Calculated properties

trigonal TiSnPtSe₆ (P3m1) | r²SCAN+D3(BJ) | a: 3.704 Å | c lattice constant: 17.61 Å | mass per unit volume: 6.628 g cm⁻³ | mean nearest-neighbour (NN) spacing: 2.590 Å | minimum distance from Sn to its nearest neighbors: 2.677 Å | distance from Sn to its farthest first-shell neighbor: 2.681 Å